Crystal & Space group & Method & Mean interband ε2 from 800 to 2500 nm \\
\hline
YIr$_2$Si$_2$ & I4/mmm & DFT (r2SCAN) & 23 \\
SrCo$_2$Si & P6$_3$/mmc & DFT (r2SCAN) & 11 \\
Zr$_3$RhPt$_2$Al$_3$ & P$\bar{6}$2m & DFT (r2SCAN) & 26 \\
LaIrIn$_2$Te & P4/mmm & r2SCAN+rVV10 & 3.2 \\
CaAu8Al2 & C2/m & DFT (r2SCAN) & 49 \\
Y$_2$Rh$_2$In$_3$ & C2/m & DFT (r2SCAN) & 34 \\
ZrMn$_3$B$_2$ & P6/mmm & DFT (r2SCAN) & 32 \\
BaCuMg$_2$S$_4$ & Cmcm & DFT (r2SCAN) & 3.6 \\
TaNb$_4$Si$_3$ & I4/mcm & DFT (r2SCAN) & 43 \\
ZrNiSi$_2$ & Cmcm & DFT (r2SCAN) & 40 \\
La$_2$PtSn$_3$ & Cm & DFT (r2SCAN) & 42 \\
Ca$_2$CoRh$_2$Ir$_2$B$_4$ & Fmmm & DFT (r2SCAN) & 21 \\